Computed values

the 180° domain wall on (010) in polar orthorhombic (Pca21) ZrO2 (with the tetragonal pattern kept and the polar layers in register, strained across the polar axis by 0% along a and +3% along b) was studied in HSE06 on r²SCAN+rVV10 geometries (remark: not checked against measurements), where its calculated energy band gap (of a single domain, on the supercell's k-mesh) equals 5.4 eV, its calculated energy band gap (with the walls, on the supercell's k-mesh) equals 5.4 eV, its valence band maximum relative to that of a single domain equals 0.04 eV and its ΔE_CBM (vs. single domain) equals 0.01 eV.

Within HSEsol, a H_i-V_Mg pair in magnesium oxide MgO (lowest formation energy configuration for each q) (remark: the supercell may bias an open shell's anisotropy; not checked against measurements) is found to have a P_min (q = 0), lowest principal value of the elastic dipole tensor P_ij (P > 0 for expansion) of -1.7 eV, an intermediate eigenvalue of the elastic dipole tensor in charge state 0 (positive for lattice expansion) of 3.4 eV and a maximum eigenvalue of the elastic dipole tensor P_ij for q = 0 (positive = expansive) of 3.4 eV.

Within ωB97M-V/SMD//B3LYP-D4 with no outer waters, the aqueous conversion of [CoCl3(H2O)3] (octahedral, singlet) to [CoCl3(H2O)2] (trigonal bipyramidal, quintet) (balanced by liquid water) (remark: not checked against measurements) is found to have a Gibbs energy change under standard-state conditions at 25 °C of 15.4 kJ mol⁻¹.

B on C's site at the C core of the basal 90° Shockley partial in SiC (P63mc) (4H polytype, Burgers vector 1/3⟨1-100⟩, line along ⟨11-20⟩, glide plane (0001), core structure: glide set, with the double-period reconstruction, one defect per 12.3 Å of line) was studied in HSE06 on r²SCAN geometries (remark: the same calculation in r2SCAN missed its lab check in Si), where its defect–dislocation binding energy at E_F = E_V + 0.49 eV, positive for attraction equals 2.62 eV and its defect–dislocation binding energy at E_F = E_V + 2.91 eV, positive for attraction equals 1.28 eV.

Within PBEsol on rescaled r²SCAN geometries, the Br_i defect in intermetallic NiAl (Pm-3m) (lowest-energy site, Br coordinated by 4 Ni and 4 Al, Br from HBr with H2 as by-product) (remark: not checked against measurements; the small cell strains the interstitial, raising its energy) is found to have a heat of solution without zero-point correction of 7.52 eV and an impurity solution energy after r2SCAN zero-point correction of 7.53 eV.

Within PBEsol on r²SCAN geometries, the (111) coherent twin boundary in gallium phosphide GaP (F-43m) (rotational twin, 3% out-of-plane tensile strain, constant-stress energetics (work against the stress included)) (remark: not checked against measurements) is found to have a planar fault energy of 10.7 mJ/m².

Within HISS + transition-state theory with a kT/h prefactor, an O vacancy near the interface of amorphous HfO2 on amorphous In3GaZn2O8 (2.0 Å into the amorphous In3GaZn2O8 from interface 2, total charge +2, reaction: H in the O vacancy + H on a nearby anion → the vacancy + H2) (remark: one path at one site in one model; not checked against measurements) is found to have a base-10 logarithm of the zero-point-corrected forward rate in s⁻¹ at 125 °C of -3.2, a base-10 logarithm of the zero-point-corrected forward rate in s⁻¹ at 400 °C of 3.6, a log10 of the ZPE-corrected reverse rate constant in s⁻¹ at 125 °C of 9.2 and a log10 of the ZPE-corrected reverse rate constant in s⁻¹ at 400 °C of 10.9.

A C atom (bonded to 3 H and C; 0.6 Å above the adsorbate-free surface's top heavy atom; one of 2 alike) of intact adsorbed AlEt3 on pristine surface of amorphous InGaZnO4 (adsorption density 0.86 nm⁻²) was studied in r²SCAN on r²SCAN+rVV10 geometries (remark: one small patch, and a learned potential made the glass; at best metastable, as a reacted form is lower), where its ground-state partial charge on C from Bader analysis equals 0.00 e, its Bader charge on C in the core-hole state, including the charge of the hole equals -1.12 e, its extra electrons in the adsorbate's Bader volumes with the core hole relative to the ground state (overestimate of charge transfer) equals 0.08 and its range of initial-state C 1s core-level shifts among like atoms (max − min) equals 0.53 eV.

gaseous CrMe2⁻ (sextet, anion of: dimethylchromium) was studied in ωB97X-D3(BJ), where its Cr–C distance (center to ligand) equals 2.195 angstrom and its C-Cr-C bond angle equals 180 deg.

Te substitutional at the S site of freestanding single-layer 1T-ZrS2 was studied in HSE06 hybrid DFT (remark: such values missed their lab check), where its (0/2+) level relative to the valence band maximum equals 0.37 eV, its (0/2+) level's depth below the conduction band minimum equals 1.68 eV and its ε(+2/0) vs. vacuum equals -6.74 eV.

the gas-phase dissociative electron attachment e⁻ + RhCp(cod) → RhCp⁻ + cod (cod: 1,5-cyclooctadiene) was studied in r²SCAN-D4//ωB97X-D3(BJ) (remark: not checked against measurements), where its 0 K thermochemical limit for the reaction equals 3.14 eV.

S substituting for Mo at the metastable form of the coincidence interface of tetragonal MoSi2(110) with O-terminated α-quartz SiO2(0001) (one solute atom per 1.59 nm², matched at 9:7 surface cells, rotated by 19°, SiO2 strained by 4.4% and 4%) was studied in RPBE (remark: the same calculation in r2SCAN missed its lab check; an idealized interface, with no sites tried inside the SiO2; the partner has distorted; the clean interface may be only metastable; the conductor would break within itself first; the fracture surfaces are metastable; the bare oxygen-rich face may have a lower form), where its ΔW_sep per solute atom (Rice-Wang), solute on the MoSi2 fracture surface, negative for embrittlement equals -0.12 eV.

Within PBE0-D3(BJ)/SMD//B3LYP-D4 with no outer waters, the aqueous conversion of [InCl3(OH)(H2O)2]⁻ (distorted octahedral, singlet) to [InCl3(OH)(H2O)]⁻ (trigonal bipyramidal, singlet) (water gained or lost referenced to the liquid) (remark: not checked against measurements) is found to have a Gibbs energy change under standard-state conditions at 25 °C of -16.1 kJ mol⁻¹.

the gas-phase dissociative electron attachment e⁻ + CuCl(CNMe) → Cu(CNMe) + Cl⁻ (CNMe: methyl isocyanide) was studied in PBE0-D3(BJ)//ωB97X-D3(BJ) (remark: not checked against measurements), where its 0 K thermochemical limit for the reaction equals 1.67 eV.

Within r²SCAN on r²SCAN+rVV10 geometries, a surface O atom (bonded to Mo of the adsorbate; accepting an H bond from O; 1.4 Å above the adsorbate-free surface's top heavy atom) beside the adsorbed product of the step O-H* + MoF6 → O-MoF5* + HF on hydroxylated monoclinic HfO2(-111), with 2.3 terminal OH and 2.3 bridging OH per nm² (coverage 0.76 per nm²) (remark: the product may have lower forms; less sure, as electrons probably drifted into a level that the hole pulls down) is found to have a Bader charge on O in the core-hole state, including the charge of the hole of -0.49 e.

ordinary Si–O bond in the vicinity of the interface of amorphous HfO2 on amorphous SiO2 (1.3 Å into the amorphous SiO2 from interface 1, total charge 0, reaction: Si-O + H2 → Si-H + H-O) was studied in HSE06 + transition-state theory with a kT/h prefactor (remark: one path at one site in one model; the products have a lower arrangement; not checked against measurements), where its log10 of the ZPE-corrected reverse rate constant in s⁻¹ at 125 °C equals 1.7 and its log10 of the ZPE-corrected reverse rate constant in s⁻¹ at 400 °C equals 6.5.